## strontium aluminum telluride SrAl₂Te₄ in Cccm, neutral tellurium vacancy defect (site 2 of 2), supercell of 28 atoms
TM results
calculated largest spacing between adjacent energy levels near the Fermi level: 1.200 eV
calculated electronic gap between occupied and empty levels: 1.200 eV

## Y₃ScAg₂ intermetallic in P4/mmm, (101) surface plane, 6.8-Å-thick slab
DFT (PBEsol) results
E_surf: 1.20 J/m2

## CsTe2O6 in Fd-3m, neutral Cs vacancy, 36-atom cell
mBEEF results
density of states within about 0.4 eV of the Fermi energy: 0.075 states/eV per atom

## TaOI₂ in C2/m, isolated sheet, 2-layer-thick film
PET-MAD-S 1.6+D3(BJ) (machine-learned potential) results
energy of cleavage: 0.30 J/m2

## UOS(100) slab in P4/nmm, 3.7-Å-thick slab
r2SCAN+SOC results
remark: doubtful
WF: 4.45 eV

## Cu2AlGaSe2Te2 in C2
r2SCAN meta-GGA results
ΔH_f: -0.50 eV/atom

## thallium tin bromide TlSnBr₃ in R3c, indium replacing thallium, 1 of 6 replaced
RS-DDH results
calculated largest spacing between adjacent energy levels near the Fermi level: 2.195 eV
calculated electronic gap between occupied and empty levels: 2.195 eV

## Au₂Ag intermetallic in Cmcm, (100) surface plane, 4.1-Å-thick slab
WC results
remark: doubtful: it includes the strain energy of another functional's geometry
E_surf: 1.38 J/m2

## cesium lutetium bismuth sulfide Cs₂Lu₂Bi₂S in I4/mmm
DFT (PBEsol) results
density of states within about 0.4 eV of the Fermi energy: 0.275 states/eV per atom

## Ni₃Zn intermetallic in Pm3̄m
DFT (PBEsol) results
density of states within about 0.4 eV of the Fermi energy: 1.226 states/eV per atom
spin polarisation near the Fermi level: -33.58 %
max. atomic spin moment m_s: 0.406 Bohr magnetons

## Mg2Ga in R32, (10-10) surface, 6.2 Å film
DFT (PBEsol) results
⟨d_NN⟩: 2.837 angstrom
height difference between the highest and lowest nuclei in the film: 4.760 angstrom
shortest nearest-neighbor distance: 2.756 angstrom

## ScTiCu₄Al₂ intermetallic in I4₁/amd, (110) surface plane, 10.7-Å-thick slab
DFT (PBEsol) results
E_surf: 1.88 J/m2

## KAuCl4 in P21/c, (001) surface, 12.0 Å film
HSE03 results
calculated band gap: 2.57 eV

## Y₃ScIn₄ intermetallic in P4/mmm, (110) surface plane, 7.7-Å-thick slab
HSE12s results
WF: 3.80 eV

## calcium magnesium copper phosphide CaMgCu₂P₂ in P3̄m1
DFT (PBEsol) results
ΔH_f: -0.68 eV/atom

## zeta-V2O5 in C2/m, neutral O vacancy (site 7 of 8), 42-atom cell, O-rich
DFT (PBEsol) results
remark: doubtful
energy of formation: 1.74 eV

## tantalum boride Ta₃B₄ in Immm, indium replacing tantalum (7-fold site), 16.7% In-doped
WC results
density of states within about 0.4 eV of the Fermi energy: 0.237 states/eV per atom

## CaIn6Sn in P4/mmm, neutral In vacancy (site 2 of 2), 32-atom cell
TM results
density of states within about 0.4 eV of the Fermi energy: 0.467 states/eV per atom

## Ga₇PAs₄Sb₂ in C2, neutral arsenic on the antimony site (site 2 of 2), 28-atom cell, chemical potentials of the pure elements
HSE06 hybrid DFT results
remark: doubtful: it includes the strain energy of another functional's geometry
energy of formation: -0.60 eV

## hafnium niobium carbide HfNb₂C₂ in C2/m, tungsten replacing niobium, 1 of 14 replaced
OFR2 results
density of states within about 0.4 eV of the Fermi energy: 0.317 states/eV per atom

## Rb₂LaNb₂O₇Cl in P4/mmm, nitrogen replacing oxygen (6-fold site), 14.3% N-doped
AM05 results
remark: doubtful: differences from other cells or methods may come from unequal k-meshes, smearings or other settings
max. atomic spin moment m_s: 0.556 Bohr magnetons

## Nb₂W₂CN₃ in P3m1
r2SCAN meta-GGA results
lattice constant a: 2.923 angstrom
length of lattice vector c: 22.88 angstrom

## Hf4Ta2Al3C3 in C2/c, neutral Al vacancy (8-fold site), 24-atom cell, from the pure elements
r2SCAN meta-GGA results
energy of formation: 3.15 eV

## ZnPS3 in R-3, sheet, 2 layers
HSE06+D3 results
calculated minimum direct band gap: 3.747 eV

## Ta4NbW5 in P4/mmm, Sn substituting for Nb, 1 in 4
r2SCAN meta-GGA results
substitutional energy: 1.60 eV

## RbAlF₂Cl₂ in P4/mmm
evGW@r2SCAN results
calculated band gap: 9.51 eV

## lithium niobium tungsten oxide LiNbWO₆ in P4̄2₁m, (100) surface plane, 7.0-Å-thick slab
optPBE-vdW results
remark: doubtful: it includes the strain energy of another functional's geometry
E_surf: 0.99 J/m2

## PtPd₂Ag₆ intermetallic in C2/m, gold replacing silver (next to 8 Ag, 1 Pd and 3 Pt), 8.33% Au-doped
HSE06 hybrid DFT results
density of states within about 0.4 eV of the Fermi energy: 0.225 states/eV per atom

## Pt2S3Te in Pm
SOGGA results
density of states within about 0.4 eV of the Fermi energy: 0.215 states/eV per atom

## niobium rhenium selenide NbReSe₄ in Pm
PBEsol+DMFT results
maximum long-time d-shell magnetic moment in the paramagnetic phase: 0.040 Bohr magnetons
largest unscreened (instantaneous) d-shell local moment: 1.687 Bohr magnetons

## Y₂IrNiAl intermetallic in Imm2, neutral iridium vacancy defect, 30-atom cell, chemical potentials of the pure elements
HSE06 hybrid DFT results
remark: doubtful: it includes the strain energy of another functional's geometry
energy of formation: 2.87 eV

## thiogallate-type CdAl₂S₄, germanium replacing aluminum (site 2 of 2), 1 of 10 replaced
r2SCAN meta-GGA results
net μ_spin per cell: 0.999 Bohr magnetons
max. atomic spin moment m_s: 0.189 Bohr magnetons